Computed values

With optB86b-vdW, we obtain for a parallel bilayer of GaSe sliding from AbbA BccB to AbbA CaaC stacking (at +4% biaxial strain, sites lettered from the bottom, anions in capitals) (remark: not checked against measurements; sensitive to the choice of valence shells) an E$_{DW}$ (shear wall, FK model) of 0.686 eV/nm, a tensile domain wall energy (Frenkel-Kontorova model) of 1.053 eV/nm and a tensile domain wall thickness in the FK model of 5.55 nm.
With r2SCAN+rVV10, we obtain for a bilayer of H-WSeTe (Se-W-Te from the bottom) on H-WSeTe (Te-W-Se from the bottom) sliding from AbA BcB to AbA CaC stacking (sites lettered from the bottom, anions in capitals) (remark: not checked against measurements) an E$_{DW}$ (shear wall, FK model) of 0.940 eV/nm, a tensile domain wall energy (Frenkel-Kontorova model) of 1.460 eV/nm and a tensile domain wall thickness in the FK model of 6.35 nm.
Calculations on MoSSe bilayer on the AbA BcB-to-AbA CaC sliding path, upper layer Se-Mo-S and lower layer S-Mo-Se (bottom to top) (under a vertical pressure of 1 GPa, sites lettered from the bottom, anions in capitals) with rev-vdW-DF2 (remark: not checked against measurements; sensitive to the choice of valence shells) yield an E$_{DW}$ (shear wall, FK model) of 1.061 eV/nm, a tensile domain wall energy (Frenkel-Kontorova model) of 1.702 eV/nm and a tensile domain wall thickness in the FK model of 5.36 nm.
With optB86b-vdW, we obtain for bilayer CdBr$_{2}$ in antiparallel alignment as it slides from the AbC AcB to the AbC BaC configuration (sites lettered from the bottom, anions in capitals) (remark: not checked against measurements; sensitive to the choice of valence shells) an E$_{DW}$ (shear wall, FK model) of 0.386 eV/nm, a tensile domain wall energy (Frenkel-Kontorova model) of 0.665 eV/nm and a tensile domain wall thickness in the FK model of 4.83 nm.